{"formula": "monoclinic Ni₇Cu₃", "sg": "C2/m", "xc": "PET-OMat-S (machine-learned potential)", "VRH shear modulus G [GPa]": 77.90, "E_VRH [GPa]": 205.5, "νH": 0.319, "speed of sound (longitudinal, polycrystalline) [km/s]": 5.684, "aggregate shear-wave velocity VS [km/s]": 2.930, "Debye temperature derived from elastic moduli [K]": 439.1}
{"formula": "Hf6RuS", "sg": "P-1", "xc": "HSE06", "theoretical bandgap energy [eV]": 0.00}
{"formula": "Zr₆AlAs₂", "case": "slab cut parallel to the (101̄0) plane, thickness ≈ 13 Å, indices referred to the ordered cell, Sc substituted for the outermost Zr", "xc": "PBEsol", "mean density of states in a window of roughly ±0.2 eV centred on EF [states/eV per atom]": 0.780}
{"formula": "trigonal Y₃AuZn₂", "sg": "P3̄m1", "case": "Au-site Ni, site fraction 1/6", "xc": "r2SCAN", "lattice constant a [Å]": 5.030, "lattice constant c [Å]": 6.172, "average bond length at the dopant site (8 nearest neighbors) [Å]": 3.005, "atomic volume change ΔΩ/Ω0 [%]": -1.039}
{"formula": "monoclinic Y₄N₂Te₃", "sg": "C2/m", "case": "(010) slab, 6.1 Å thick layer", "xc": "PBEsol", "EA [eV]": 3.49}
{"formula": "NpSeO5", "sg": "P21/m", "case": "sheet, 2 layers", "xc": "HISS", "magnetic moment per atom [μ_B/atom]": 0.14}
{"formula": "tetragonal Sc₂ZrGa₉", "sg": "P4/mmm", "case": "neutral B interstitial, periodic cell with 48 atoms", "xc": "SG4", "mean density of states in a window of roughly ±0.4 eV centred on EF [states/eV per atom]": 0.363}
{"formula": "hexagonal Hf₄AuC₂S", "sg": "P6̄m2", "case": "neutral S vacancy, pure-element reservoirs, 32-atom supercell", "xc": "PBEsol", "E_f [eV]": 4.29}
{"formula": "CrMnFeNi5", "sg": "Immm", "xc": "PET-OMat-S (machine-learned potential)", "bulk modulus B [GPa]": 178}
{"formula": "Zr5Sn3C", "sg": "P63/mcm", "case": "neutral Sn-on-Zr antisite (8-fold site), 36-atom cell, from the pure elements", "xc": "SOGGA11", "remark": "doubtful: it includes the strain energy of another functional's geometry", "E_f [eV]": 1.39}
{"formula": "monoclinic SrCaRuGa", "sg": "Pm", "xc": "SOGGA11", "remark": "doubtful: it includes the strain energy of another functional's geometry", "energy relative to the composition-weighted average of Sr₂RuGa and Ca₂RuGa in their R3m forms [meV/atom]": -0.746}
{"formula": "fergusonite LuNbO4", "sg": "C2/c", "case": "Au substituting for Nb, 1 in 4", "xc": "r2SCAN", "substitution energy [eV]": 12.17}